{"compound": "monoclinic TlAg₂CrF₈", "space_group": "P2/m, monoclinic", "method": "DFT-HSE06", "sizes of the largest moments within atomic spheres (Cr) [μB]": 2.40}
{"compound": "monoclinic Ca₃CoC₄", "space_group": "C2/m, monoclinic", "method": "DFT-r2SCAN", "remark": "metallic, and in good metals electrons carry most of the heat", "bulk over shear modulus": 2.04, "longitudinal sound speed [km/s]": 6.22, "transverse sound speed [km/s]": 3.38, "mean sound speed [km/s]": 3.77, "Debye temperature [K]": 452, "minimum lattice thermal conductivity [W/(m K)]": 1.2}
{"compound": "MgZn2-type ErOs₂", "method": "DFT-r2SCAN", "electrons per atom (filled shells, Er 5d)": 2.2, "band centre from the Fermi level (filled shells, Er 5d) [eV]": -2.78, "electrons per atom (filled shells, Os 5d)": 6.9, "band centre from the Fermi level (filled shells, Os 5d) [eV]": -3.09}
{"compound": "cubic ZnBe₃Se₄", "space_group": "P-43m, cubic", "method": "DFT-r2SCAN", "bulk modulus [GPa]": 76}
{"compound": "triclinic NaPb₂AlF₈", "space_group": "P-1, triclinic", "method": "DFT-HSE06", "computed band gap [eV]": 6.0}
{"compound": "monoclinic ZnNiP₄O₁₂", "space_group": "C2/c, monoclinic", "method": "DFT-HSE06", "computed least direct gap [eV]": 6.15}
{"compound": "rhombohedral Cs₆CaF₈", "space_group": "R-3, rhombohedral", "method": "DFT-r2SCAN", "electron density of states mass [m_e]": 0.59, "effective density of conduction states at 300 K [per cm³]": 1.1e+19, "distance to the next conduction band [eV]": 0.89, "hole mass [m_e]": 26, "hole density of states mass [m_e]": 15, "effective density of valence states at 300 K [per cm³]": 1.4e+21}
{"compound": "Cs2NaRhBr6", "space_group": "P-3m1", "method": "r²SCAN+rVV10 shifted to the HSE06 gap", "refractive index at long wavelengths": 1.92, "electronic permittivity": 3.67, "refractive index at 589 nm": 1.99, "birefringence at long wavelengths": 0.038, "birefringence at 589 nm": 0.052, "Abbe number": 15}